{"formula": "(0001)-oriented wurtzite Al0.67Sc0.33N between shorted (110)-oriented tungsten electrodes", "case": "10 cation planes thick, ordered alloy with zigzag chains of the rarer cation, bcc W strained to fit the film, abrupt single-domain model, at the interface that the polarization points toward", "xc": "r²SCAN+rVV10", "remark": "not checked against measurements", "areal density of Sc(film)–W(electrode) contacts [per nm²]": 18.1, "d_min(Sc_film–W_electrode) [angstrom]": 2.79, "avg. contact length, film Sc to electrode W [angstrom]": 3.52}